Simulation summary

At the RPBE ΔSCF on r²SCAN+rVV10 geometries level, a surface Ru atom (bonded to 9 Ru, and to Cl and Sn of the adsorbate; level with the adsorbate-free surface's top heavy atom) beside reacted SnCl4 (split into Sn (on Ru) and 4 × Cl (on Ru)) on bare Ru(0001) (coverage 0.99 per nm²) (remark: its lab check passed, but had no case like this; other products may be lower) shows a binding energy of the Ru 3d5/2 photoemission line (zero at the Fermi level, calibrated using one measured line) of 279.71 eV and a Ru 3d5/2 BE shift from the substrate signal of -0.29 eV.